First-principles data

r2SCAN+U predicts that the (010) surface of CaNiSi2O6 (space group C2/c) (ending in half a plane of O over Ca, from the bulk band edges) has an ionisation energy of 7.13 eV.

r²SCAN gives the (110) surface plane of Pt$_3$V$_2$S$_8$ (space group Pbam, No. 55) (terminated by Pt over S, S and V, from the bulk band edges) an ionisation energy of 5.49 eV.

r2SCAN+rVV10 predicts that the (010) surface of Sc2TeS2 (space group Immm) (ending in Sc2TeS2 over Sc2TeS2, from the bulk band edges) has an ionisation energy of 5.48 eV.

r2SCAN+rVV10 predicts that the (101) surface plane of ordered Sr$_{0.2}$Ca$_{0.8}$Se (space group C2/m, No. 12) (terminated by SrCa$_4$Se$_5$ over SrCa$_4$Se$_5$, from the bulk band edges) has an ionisation energy of 4.90 eV.

HSE06 gives the (10$\bar{1}$) surface plane of CoMn(PO$_4$)$_2$ (space group P2$_1$/m, No. 11) (terminated by 2 O over O, from the bulk band edges) an ionisation energy of 8.83 eV.

r2SCAN+rVV10 predicts that the (10-12) surface of GeAsTe3 (space group P-31m) (ending in Te over Te, GeAs, Te and Te, from the bulk band edges) has an ionisation energy of 4.79 eV.

HSE06 predicts that the (11$\bar{2}$0) surface plane of Ce(HCO$_2$)$_3$ (cerium triformate) (space group R3m, No. 160) (terminated by O over H, C and O, from the bulk band edges) has an ionisation energy of 6.14 eV.

r2SCAN+rVV10 predicts that the (001) surface plane of Cs$_2$TlBr$_5$ (space group Pnma, No. 62) (terminated by CsBr$_3$ over Tl, from the bulk band edges) has an ionisation energy of 6.28 eV.

HSE06 gives the (11-20) surface of SrBiO3 (space group R3) (ending in 2 O over O, from the bulk band edges) an ionisation energy of 5.93 eV.

r²SCAN predicts that the (010) surface plane of WO$_3$ (tungstia) (space group P2$_1$/c, No. 14) (terminated by W over O, from the bulk band edges) has an ionisation energy of 8.68 eV.

r2SCAN+U gives the (001) surface of MnGeO3 (space group C2/c) (ending in O over O and O, from the bulk band edges) an ionisation energy of 5.86 eV.

r²SCAN predicts that the (100) surface plane of CdBeS$_2$ (space group Pmc2$_1$, No. 26) (terminated by CdS over BeS, from the bulk band edges) has an ionisation energy of 5.69 eV.